Computed values

HSE03 predicts that the (100) surface of CaRuCuSi2 (space group I-4m2) (8.0 Å film) has a work function φ of 3.9 eV.
optB86b-vdW gives NbHf$_2$S$_3$Te$_3$ (space group P3m1) a density of states N(E) averaged over approximately E$_F$ ± 0.4 eV of 0.437 states/eV per atom.
rMS-RPBEl gives a GaZnAg$_3$Mg(001) slab (space group P2$_1$/m) (d$_{slab}$ = 8.9 Å) (remark: doubtful: it includes the strain energy of another functional's geometry) a surface energy of 0.7 J m⁻².
PET-OMAD-S (machine-learned potential) predicts that SnBeSb$_2$ (space group I$\bar{4}$2d) has a ΔH$_f$ of 0.0 eV per atom.
r2SCAN gives Zr$_{2}$MoRh(110) surface (space group Fm$\bar{3}$m) (film thickness 6.9 Å) a work function φ of 4.3 eV.
GAM gives the neutral Mg vacancy (2-fold site) in InAu$_2$Mg$_7$ (space group I4/mmm) (50-site supercell, all Δμ = 0 relative to the elemental phases) (remark: doubtful: a label or description may not fit the structure that was computed) an energy of formation of 0.9 eV.
PET-OMat-S (machine-learned potential) gives Mg3PdAl3Ge2 (space group P-62m) a mean atomic volume of 18 Å³ per atom.
r²SCAN+D3(BJ) predicts that a sheet of Hf3Zr2SSe9 (space group Cm) (1 layer) has a calculated smallest valence-to-conduction band gap at the same k-point of 0.917 eV.
optB88-vdW gives an I substitutional on Br in WCl$_3$Br (space group C2/m) (1 in every 6 substituted) (remark: doubtful: it includes the strain energy of another functional's geometry) a ΔE$_{sub}$ of 0.5 eV.
HSE06 gives the (101) surface of Mg5Ni (space group P4/mmm) (9.0 Å film) (remark: doubtful) a density of states N(E) averaged over approximately E$_F$ ± 0.2 eV of 0.387 states/eV per atom.
PET-OMAD-S (machine-learned potential) gives a CdZr(100) slab (space group P4/nmm) (d$_{slab}$ = 9.2 Å) a surface energy of 1.5 J m⁻².
vdW-DF2 predicts that a B$_4$P$_2$AsSb(11$\bar{2}$0) slab (space group R3m) (d$_{slab}$ = 8.4 Å) (remark: doubtful: it includes the strain energy of another functional's geometry) has a surface energy of 1.0 J m⁻².